Compound & Theory & Minimum Co distance at the step's foot [Å] & Bader charge at the step's foot [e] & Absolute value of the Hirshfeld magnetic moment at the step's foot [Bohr magnetons] \\
\hline
a single Cu adatom at a B step (with a triangular microfacet) of fcc Co(111) & RPBE & 2.46 & -0.04 & 0.06 \\